{"formula": "ordered In0.5Al0.5BO3", "sg": "R-3", "case": "(10-14) facet", "xc": "DFT-r2SCAN", "VBM depth below vacuum [eV]": 7.5}
{"formula": "Zn2BaO3", "sg": "Cmc21", "case": "(0 1 0) facet", "xc": "DFT-PBEsol", "VBM depth below vacuum [eV]": 4.7}
{"formula": "BaCr2O7", "sg": "C2/c", "case": "(11-1) surface, no spin", "xc": "r2SCAN+U", "VBM depth below vacuum [eV]": 8.1}
{"formula": "ScAsS", "sg": "P4/nmm", "case": "(0 0 1) facet", "xc": "r2SCAN+rVV10", "VBM depth below vacuum [eV]": 5.7}